Computed values

Q: What does r²SCAN give for Rb4Re2O9 in C2?
A: The heat of formation is -1.99 eV atom⁻¹.

Q: What does r²SCAN give for Fe4ScZr in F-43m, no. 216?
A: The volume is 14.7 Å3/atom.

Task: estimate the Meep, on r2SCAN result for NaY3Se4 in R-3m.
Answer: wire-grid polarisation extinction ratio for 248 nm light 34.9 dB and optical transmission through the wire-grid polarizer (WGP) at 248 nm 44 %

Task: estimate the Boltzmann equation in r2SCAN+U result for HfMg12O18V4 in P2/m, no. 10 (temperature: 300).
Answer: mean fractional phonon linewidth ⟨Γ/ω⟩ at T = 300 K from r²SCAN+U 0.8 % and κC/(κP + κC) at T = 300 K (r2SCAN+U phonon BTE) 8.63 %

Q: What does r²SCAN give for LiSnS in C2/m?
A: The shear elastic modulus is 17 GPa and the E is 44 GPa.

Task: estimate the r²SCAN result for F2MgO2Sn in Pmmm, no. 47.
Answer: heat of formation -2.82 eV atom⁻¹

Q: What does r2SCAN+rVV10 give for AsGa2GeSb in Imm2, no. 44?
A: The shear elastic modulus is 42 GPa and the E is 104 GPa.

Q: What does r²SCAN give for CaHgO2 in R-3m, no. 166?
A: The shear elastic modulus is 17 GPa and the E is 47 GPa.

Q: What does Boltzmann equation in r2SCAN give for beta-Ge3N4 (temperature: 300)?
A: The isotropic average of the lattice thermal conductivity tensor at 300 K (Boltzmann transport, r2SCAN meta-GGA) is 59.12 W/m·K, the smallest principal value of the lattice thermal conductivity tensor at 300 K calculated with the r²SCAN functional is 37.03 W/m·K, the κL,max/κL,min (r2SCAN, 300 K) is 2.8, the mean relative phonon linewidth at 300 K (r2SCAN) is 0.2 % and the r2SCAN BTE coherent share of κ_lat at 300 K is 0.32 %.

Q: What does DD-RSH-CAM give for B7N5O3 in R3m, no. 160?
A: The calculated DD-RSH-CAM Eg(min. direct) − Eg(fundamental) is 0.00 eV.

Task: estimate the r²SCAN result for BeSb2 in I4_1/amd, no. 141.
Answer: heat of formation 0.56 eV atom⁻¹

Task: estimate the r2SCAN+rVV10 result for S3SbSc in Pnma, no. 62.
Answer: calculated density 3.21 g/cm³, decomposition energy ΔEd (compound minus competing phases) 81 meV atom⁻¹ and atomization energy per atom 4.43 eV atom⁻¹

Task: estimate the r2SCAN+U result for OV in Cmcm, no. 63.
Answer: largest atomic magnetic moment 2.14 μB, Js 0.00 T and FM stabilisation energy against the most favourable competing order -463 meV per magnetic atom

Task: estimate the r²SCAN result for AlGe3Mo2 in P4mm, no. 99.
Answer: volume 15.0 Å3/atom

Task: estimate the r²SCAN result for Ca3Sb2 in Pnma, no. 62 (temperature: 300).
Answer: lattice thermal conductivity along the most conductive direction at 300 K (BTE, r2SCAN) 2.08 W/m·K, average lattice thermal conductivity κL at 300 K without isotope scattering (Boltzmann transport equation, r2SCAN) 1.71 W/m·K, four-phonon contribution to the total scattering rate of heat-carrying phonons at 300 K (BTE, r2SCAN) 5.3 %, mean free path above which phonons carry half of the heat at 300 K (Boltzmann transport, r²SCAN) 19.6 nm, κL along a at 300 K (BTE, r2SCAN) 1.65 W/m·K and lattice contribution to the thermal conductivity along b at 300 K (Boltzmann transport, r2SCAN meta-GGA) 2.08 W/m·K

Task: estimate the r²SCAN result for BaIn4Se7 in Pmn21 (temperature: 300).
Answer: lattice thermal conductivity along the most conductive direction at 300 K (BTE, r2SCAN) 0.48 W/m·K, average lattice thermal conductivity κL at 300 K without isotope scattering (Boltzmann transport equation, r2SCAN) 0.40 W/m·K, four-phonon contribution to the total scattering rate of heat-carrying phonons at 300 K (BTE, r2SCAN) 25.3 %, mean free path above which phonons carry half of the heat at 300 K (Boltzmann transport, r²SCAN) 7.7 nm, κL along a at 300 K (BTE, r2SCAN) 0.32 W/m·K and lattice contribution to the thermal conductivity along b at 300 K (Boltzmann transport, r2SCAN meta-GGA) 0.48 W/m·K

Q: What does HSE06 give for rutile O2Pd?
A: The calculated smallest direct gap is 0.57 eV and the calculated density is 7.39 g/cm³.
Measurements on it find a density of 7.44 g/cm³ (rutile, powder, pycnometric).

Task: estimate the r2SCAN with the gap of HSE06, with independent particles result for Ac2O7Ti2 in Imma, no. 74.
Answer: film k at 193 nm 0.82 and refractive index n of the film at 193 nm 2.08

Q: What does r²SCAN give for a B2NiTa(201) slab in Pnma, no. 62 (no spin)?
A: The workfunction is 4.77 eV.

Task: estimate the r²SCAN result for Mo2O6·H2O in Cm, no. 8.
Answer: volume 12.6 Å3/atom

Q: What does r2SCAN+rVV10 give for cubic perovskite BaBiO3?
A: The heat of formation is -2.04 eV atom⁻¹.

Q: What does HSE06 give for lepidocrocite-type HO2V in Cmc2_1, no. 36?
A: The calculated smallest direct gap is 3.21 eV.

Task: estimate the r²SCAN result for N5Ti4V in I4/m, no. 87.
Answer: largest atomic magnetic moment 1.43 μB, Js 0.00 T, spin polarization ratio at the Fermi energy (absolute value) 0.00 % and FM stabilisation energy against the most favourable competing order -69.3 meV per magnetic atom

Task: estimate the r²SCAN result for Cu37Ga6In3Si6 in R3m, no. 160.
Answer: total magnetic moment per atom 0.00 μB per atom